- pyrite-type O$_{2}$Pt, -1.2% (111) biaxial strain: r²SCAN a 4.907 angstrom, density ρ 12.77 g/cm3, avg. NN distance r$_{NN}$ 2.000 angstrom, shortest O–neighbor distance in the first coordination shell 1.993 angstrom, distance from O to its farthest first-shell neighbor 2.017 angstrom, ε$_{zz}$ (z normal to the (111) plane) 0.823 % [experiment: unstrained O2Pt (phase not stated): density 10200 kg/m³ (298 K)]
- NbPd$_{4}$Ta (Cmmm, orthorhombic), -1% (001) biaxial strain: r²SCAN a 4.705 angstrom, lattice parameter b 8.333 angstrom, lattice constant c 4.786 angstrom, density ρ 12.38 g/cm3, avg. NN distance r$_{NN}$ 2.718 angstrom, shortest Nb–neighbor distance in the first coordination shell 2.717 angstrom
- Cd$_{6}$S$_{2}$Se$_{5}$Zn (R3m, rhombohedral), -2.4% (0001) biaxial strain: r²SCAN a 4.133 angstrom, lattice constant c 74.50 angstrom, density ρ 5.418 g/cm3, avg. NN distance r$_{NN}$ 2.547 angstrom, shortest Se–neighbor distance in the first coordination shell 2.439 angstrom, distance from Se to its farthest first-shell neighbor 2.643 angstrom
- F$_{6}$PdZr (R$\bar{3}$, rhombohedral): r²SCAN a 5.307 angstrom, lattice constant c 14.80 angstrom, density ρ 4.301 g/cm3, avg. NN distance r$_{NN}$ 2.037 angstrom, shortest Zr–neighbor distance in the first coordination shell 2.020 angstrom, distance from Zr to its farthest first-shell neighbor 2.020 angstrom
- Cu$_{2}$GaInTe$_{4}$ (I$\bar{4}$2m, tetragonal): r²SCAN a 6.142 angstrom, lattice constant c 12.21 angstrom, density ρ 5.926 g/cm3, avg. NN distance r$_{NN}$ 2.618 angstrom
- C$_{3}$Cr$_{2}$Lu$_{2}$ (C2/m, monoclinic), -1.6% (100) biaxial strain: r²SCAN a 10.56 angstrom, lattice parameter b 3.218 angstrom, lattice constant c 5.350 angstrom, density ρ 9.296 g/cm3, avg. NN distance r$_{NN}$ 2.040 angstrom, shortest Lu–neighbor distance in the first coordination shell 2.351 angstrom
- NbNi$_{8}$ (I4/mmm, tetragonal): GGA-PBEsol a 7.481 angstrom, lattice constant c 3.542 angstrom, density ρ 9.422 g/cm3, avg. NN distance r$_{NN}$ 2.454 angstrom, shortest Nb–neighbor distance in the first coordination shell 2.518 angstrom, distance from Nb to its farthest first-shell neighbor 2.526 angstrom
- Nb$_{2}$Pd$_{3}$Pt (Pmm2, orthorhombic), +0.75% (100) biaxial strain: r²SCAN a 2.805 angstrom, lattice parameter b 3.968 angstrom, lattice constant c 8.508 angstrom, density ρ 12.28 g/cm3, avg. NN distance r$_{NN}$ 2.800 angstrom, shortest Pt–neighbor distance in the first coordination shell 2.797 angstrom
- CrV2CN2 (Fmmm), +1% biaxial strain in the (001) plane: GGA-PBEsol a 4.105 angstrom, lattice parameter b 4.108 angstrom, lattice constant c 12.28 angstrom, density ρ 6.216 g/cm3, avg. NN distance r$_{NN}$ 1.982 angstrom, shortest V–neighbor distance in the first coordination shell 1.918 angstrom
- CaPt$_{3}$Sc$_{2}$ (P4/mmm, tetragonal), [001] axis strained uniaxially by -3%: r²SCAN a 3.353 angstrom, lattice constant c 9.987 angstrom, density ρ 10.58 g/cm3, avg. NN distance r$_{NN}$ 2.829 angstrom, shortest Pt–neighbor distance in the first coordination shell 2.756 angstrom, distance from Pt to its farthest first-shell neighbor 3.353 angstrom
- Bi$_{2}$NiSc (P4/nmm, tetragonal), at a pressure of 0.5 GPa: r²SCAN a 4.450 angstrom, lattice constant c 8.958 angstrom, density ρ 9.767 g/cm3, avg. NN distance r$_{NN}$ 2.842 angstrom, shortest Ni–neighbor distance in the first coordination shell 2.626 angstrom, distance from Ni to its farthest first-shell neighbor 3.146 angstrom
- AgAl$_{4}$Cu$_{2}$ (R$\bar{3}$m, rhombohedral), at a pressure of 8 GPa: r²SCAN a 2.727 angstrom, lattice constant c 45.20 angstrom, density ρ 5.867 g/cm3, avg. NN distance r$_{NN}$ 2.595 angstrom, shortest Ag–neighbor distance in the first coordination shell 2.690 angstrom, distance from Ag to its farthest first-shell neighbor 2.727 angstrom